DFT results

SnGe3Se3Te (space group R3m); HSE06 hybrid DFT; calculated largest gap near EF 0.479 eV; calculated gap between the highest occupied and lowest unoccupied levels 0.479 eV
HfZrTiS6, Cl substituting for S (next to 2 Hf and 1 Zr) in a sheet, 8.33% Cl; r2SCAN+rVV10; calculated largest gap near EF 1.146 eV; calculated gap between the highest occupied and lowest unoccupied levels 0.000 eV